Simulation summary

## Co at the Σ3 (111)[1-10] symmetric tilt grain boundary (coherent twin) in fcc Rh, substituting for Rh, 1.33 solute atoms per nm²
r2SCAN results
shortest Co-Rh distance: 2.66 Å
Bader charge of the Co solute: 0.48 e
expansion normal to the boundary, relative to the clean one: -0.02 Å
magnetic moment of the Co solute: 2.20 μB